* K3VO4 (space group I-42m), (100) surface, 11.1 Å film: BLYP E_vac − E_CBM 0.8 eV